La3Ga3Al2O12 (Ia-3d) was studied in HSE06, where its calculated lowest direct bandgap equals 5.02 eV and its bandgap calculated with spin–orbit coupling (SOC) equals 5.02 eV.

KSnF3 (Pnma) was studied in HSE06, where its calculated lowest direct bandgap equals 5.19 eV.